{"compound": "a-Hf0.88Te0.12O2", "method": "r2SCAN+rVV10", "remark": "a learned potential made the glass; this method failed its lab check; its conductivities tend to be low", "vibrational thermal conductivity at 600 K in the Allen–Feldman model [W/m-K]": 0.920}
{"compound": "a-Sb42Te58", "method": "r2SCAN+rVV10", "remark": "a learned potential made the glass; this method failed its lab check; its conductivities tend to be low", "vibrational thermal conductivity at 100 K in the Allen–Feldman model [W/m-K]": 0.153, "vibrational thermal conductivity at 150 K in the Allen–Feldman model [W/m-K]": 0.160, "vibrational thermal conductivity at 200 K in the Allen–Feldman model [W/m-K]": 0.162, "vibrational thermal conductivity at 250 K in the Allen–Feldman model [W/m-K]": 0.163, "vibrational thermal conductivity at 400 K in the Allen–Feldman model [W/m-K]": 0.165, "vibrational thermal conductivity at 500 K in the Allen–Feldman model [W/m-K]": 0.165}